1. Mn3Co3Al5Ge (Cmm2): MACE-MPA-0 (machine-learned potential) (remark: without LO-TO splitting) highest Γ-point phonon frequency 341 cm-1
2. C18H10Cl2N2O4 (P21/c), at 4 GPa: BEEF-vdW (remark: without LO-TO splitting) highest Γ-point phonon frequency 3248 cm-1
3. WRuCo₄ (F4̄3m): PET-OMat-S (machine-learned potential) (remark: without LO-TO splitting) highest Γ-point phonon frequency 403 cm-1
4. HfPSe (Immm): PET-OMat-S (machine-learned potential) (remark: without LO-TO splitting) highest Γ-point phonon frequency 340 cm-1
5. YTiMoIr₂ (I4̄m2): PET-OMAD-S (machine-learned potential) (remark: without LO-TO splitting) highest Γ-point phonon frequency 290 cm-1
6. PuCl₃ (plutonium trichloride) (P6₃/mmc): r²SCAN (remark: doubtful; without LO-TO splitting) highest Γ-point phonon frequency 275 cm-1
7. Ir₄Ru₅ (I4/mmm): PET-OMat-S (machine-learned potential) (remark: without LO-TO splitting) highest Γ-point phonon frequency 217 cm-1
8. Ti₃VFe₄ (P4/mmm): MACE-MPA-0 (machine-learned potential) (remark: without LO-TO splitting) highest Γ-point phonon frequency 344 cm-1
9. La2Au6Tl (P-3m1): PET-MAD-S 1.6 (machine-learned potential) (remark: without LO-TO splitting) highest Γ-point phonon frequency 137 cm-1
10. NaZn2AlSe4 (I-42m): PBEsol (remark: without LO-TO splitting) highest Γ-point phonon frequency 357 cm-1
11. NaCaSbCl6 (P312): PET-OMat-S (machine-learned potential) (remark: without LO-TO splitting) highest Γ-point phonon frequency 235 cm-1
12. KBaTa2O6 (Fm-3m): PBEsol (remark: without LO-TO splitting) highest Γ-point phonon frequency 821 cm-1
13. Ti₈CuPdZn₂ (I4/mmm): PET-OMAD-S (machine-learned potential) (remark: without LO-TO splitting) highest Γ-point phonon frequency 288 cm-1
14. LiBiO₃ (lithium bismuthate) (R3c): MACE-MPA-0 (machine-learned potential) (remark: without LO-TO splitting) highest Γ-point phonon frequency 617 cm-1
15. Mg₂Pb₂ZnSe₅ (Imm2): PBEsol (remark: without LO-TO splitting) highest Γ-point phonon frequency 301 cm-1
16. C₄H₁₂F₂CuN₂₀ (P4nc): rVV10 (remark: without LO-TO splitting) highest Γ-point phonon frequency 3413 cm-1
17. Mg₂SnSiN₄ (I4̄), -4.5% (001) biaxial strain, out-of-plane dimension fixed: r²SCAN (remark: without LO-TO splitting) highest Γ-point phonon frequency 863 cm-1
18. InAlSb2 (R3m), -2% biaxial strain in the (0001) plane: rev-vdW-DF2 (remark: without LO-TO splitting) highest Γ-point phonon frequency 302 cm-1
19. C₆H₂Br₂N₂O (P2₁2₁2₁): rVV10 (remark: without LO-TO splitting) highest Γ-point phonon frequency 3129 cm-1
20. C10H20MgO12 (P-1), at 0.5 GPa: PET-OMat-S+D3(BJ) (machine-learned potential) (remark: without LO-TO splitting) highest Γ-point phonon frequency 3516 cm-1
21. Pb₃S₂Te (P6₃mc): PBEsol (remark: without LO-TO splitting) highest Γ-point phonon frequency 244 cm-1
22. alpha-cristobalite germanium dioxide: PBEsol (remark: without LO-TO splitting) highest Γ-point phonon frequency 908 cm-1; vs measured: GeO2 (rutile, P42/mnm): highest zone-centre phonon = 870 cm⁻¹ (B2g Raman)
23. BaCrSe₃ (Pm3̄m): PBEsol (remark: not the ground state; without LO-TO splitting) highest Γ-point phonon frequency 176 cm-1
24. LiHg₂AlSe₄ (I4̄2m): PET-OMat-S (machine-learned potential) (remark: without LO-TO splitting) highest Γ-point phonon frequency 336 cm-1